Calculated properties

Crystal; Space group; System; Method; Remark; Result; lab value
ordered MoS₀.₅Se₁.₅; Pmn2₁; sheet, 2 layers; HSEsol; -; theoretical smallest direct gap 1.689 eV; -
wurtzite GaN(101̄0); P6₃mc; 5.6 Å film; HSE06@PBE; -; ionization potential 6.58 eV; "GaN (P63mc): ionisation energy = 7.5 eV (p-type; sum of electron affinity and band gap)"
perovskite BaZrS₃(100); -; 10.8 Å film; DFT (PBEsol); -; ionization potential 5.77 eV; -
Eu4SeS3; Pm-3m; -; DFT (PBE); doubtful; "density of states within about 0.4 eV of the Fermi level 0.269 states/eV per atom; spin polarisation near the Fermi level 81.09 %"; -
ordered Mg₀.₅Cd₀.₅S(112̄0); R3m; 4.1 Å film; HSE06@PBE; -; theoretical smallest direct gap 3.783 eV; -
Al1 As2 Ga2 P1; P3m1; neutral Cu interstitial, 24-atom cell; PBE+D3; doubtful; theoretical widest gap near the Fermi level 0.519 eV; -
Na1 Pb1(110); P4/mmm; 11.9 Å film; DFT (PBE); -; density of states within about 0.2 eV of the Fermi level 0.423 states/eV per atom; -
L1₁-ordered PtCu; -; -; DFT (LDA); -; "density of states within about 0.2 eV of the Fermi level 0.417 states/eV per atom; mean Fermi velocity 7.494 10⁵ m/s"; -
ordered In₀.₆Ga₀.₄P₀.₂As₀.₈; Cm; neutral native In interstitial, 30-atom cell, from the pure elements; PBE+D3; doubtful: it includes the strain energy of another functional's geometry; formation energy 3.03 eV; -
Ta4InTe4Se4; F-43m; -; DFT (r2SCAN); -; volume 26.5 Å³/atom; -
normal spinel Mg₂SnO₄; -; -; PBE+D3; -; volume 11.5 Å³/atom; -
C1 N2 Ta3(010); Amm2; 4.6 Å film; DFT (PBE); -; "mean distance to the nearest neighbour 2.024 Å; distance between the film's outermost nuclei 3.504 Å; shortest distance between two atoms 1.997 Å"; -
NaNbO3; R3c; (11-20) surface, 10.8 Å film; DFT (LDA); -; ionization potential 6.88 eV; -
Sb1 Sc1 Se1 Te2; R3m; sheet, 3 layers; r2SCAN+D3(BJ); -; "mean distance to the nearest neighbour 2.850 Å; height between the outermost atoms 27.02 Å; mean spacing of the layers 10.03 Å"; -
AlNO4; I-4; (100) surface, 9.2 Å film; DFT (PBE); -; theoretical band gap 2.69 eV; -
cubic InN; -; -; DFT (r2SCAN); -; lattice constant a 5.006 Å; a = 4.98 Å (cubic, 300 K)
hcp Tc(0001); -; 13.2 Å film; revPBE; -; work function 4.64 eV; Tc (P63/mmc): work function = 4.58 eV (polycrystal)
Eu1 Te1(001); Fm3̄m; 15.9 Å film; DFT (PBE); -; ionization potential 3.68 eV; Eu1 Te1 (Fm-3m): ionisation energy = 4.6 eV (photothreshold)
Al1 N1(110); Fm3̄m; 21.5 Å film; LAK; -; electron affinity 3.00 eV; Al1 N1 (P63mc): electron affinity = 1.9 eV
As3 Ga2 In4 P3; P1; -; WC; doubtful: it includes the strain energy of another functional's geometry; formation energy -0.24 eV/atom; -
Ag4 Au1 In3; P6̄m2; Mg substituting for In (next to 12 In), 1 in 12; DFT (PBE); doubtful: it includes the strain energy of another functional's geometry; substitution energy -0.37 eV; -
In2PAs; P-4m2; neutral P vacancy, 32-atom cell, from the pure elements; PBE+D3; doubtful: it includes the strain energy of another functional's geometry; formation energy 2.64 eV; -
In1 Sb1(001); Pa3̄; 4.0 Å film; DFT (r2SCAN); -; surface energy 0.27 J/m2; -
LiAlH4; P-43m; (110) surface, 8.5 Å film; PET-MAD-S 1.6 (machine-learned potential); -; surface energy 0.24 J/m2; -
Hf1 O2; Pca2₁; neutral Hf vacancy, 24-atom cell; HSE03; -; "theoretical widest gap near the Fermi level 3.269 eV; theoretical gap between filled and empty levels 0.813 eV; net spin moment of the cell 4 μB; largest spin moment on one atom 0.767 μB"; undoped Hf1 O2 (phase not stated): band gap = 5.65 eV (300 K)
HfZrO4; P21/m; -; DFT (PBEsol); -; volume 10.9 Å³/atom; -
TiP-type ZrAs; -; -; DFT (LDA); -; density of states within about 0.2 eV of the Fermi level 0.305 states/eV per atom; -
Ga1 In2 Sb3; I4̄m2; -; PET-OMat-S+D3(BJ) (machine-learned potential); -; formation energy -0.04 eV/atom; -
ordered AlAs₀.₇₅P₀.₂₅; P4̄3m; neutral P vacancy, 32-atom cell; DFT (PBEsol); doubtful; "net spin moment of the cell 0.338 μB; largest spin moment on one atom 0.014 μB"; -
S2 Se4 Sn3; -; sheet; hybrid DFT (HSE06); -; electron affinity 5.02 eV; -
Ge1 Sc2 Se2 Te2(010); Imm2; 5.7 Å film; PET-OMat-S (machine-learned potential); -; surface energy 0.13 J/m2; -
Al1 O3 Y1; R32; neutral O vacancy (next to 2 Al and 2 Y), 40-atom cell; DFT (r2SCAN); -; "theoretical widest gap near the Fermi level 3.064 eV; theoretical gap between filled and empty levels 1.538 eV"; -